C₁₃H₁₃ClN₄O₇ (P1̄, No. 2) was studied in r2SCAN+rVV10, where its mean Bader basin volume (C) equals 9.4 Å³, its mean Bader basin volume (H) equals 5.1 Å³, its mean Bader basin volume (O) equals 16.8 Å³, its mean Bader basin volume (N) equals 11.6 Å³ and its mean Bader basin volume (Cl) equals 5.4 Å³.
Y₆Al₂N (Fm3̄m, No. 225) was studied in r2SCAN (remark: metallic, and in good metals electrons carry most of the heat), where its bulk over shear modulus equals 1.43, its longitudinal sound speed equals 5.24 km/s, its transverse sound speed equals 3.15 km/s, its mean sound speed equals 3.48 km/s, its Debye temperature equals 356 K and its minimum lattice thermal conductivity equals 0.76 W/(m K).
FrP₅ (Pmc2₁, No. 26) was studied in r2SCAN+rVV10, where its volume equals 27 Å³/atom.
Within r2SCAN+U, Cs₂CuNi₃F₁₂ (R3̄m, No. 166) is found to have a mean Bader basin volume (Cs) of 35.9 Å³, a mean Bader basin volume (Cu) of 7.0 Å³, a mean Bader basin volume (Ni) of 7.9 Å³ and a mean Bader basin volume (F) of 13.4 Å³.